crystal	space group	system	method	result
In2GaP3	Imm2	+1.5% uniaxial strain along [100], other dimensions held	DFT-LDA	hole mass (harmonic mean over directions) 0.146 m_e; energy relative to the unstrained cell 2.030 meV/atom; uniaxial stress, positive in tension 1.943 GPa
Ba₂TiPbO₆	Amm2, orthorhombic	(100) biaxial strain, ε = +1.2%	DFT (PBEsol)	hole mass (harmonic mean over directions) 1.287 m_e; energy relative to the unstrained cell 1.799 meV/atom; mean in-plane stress, positive in tension 1.874 GPa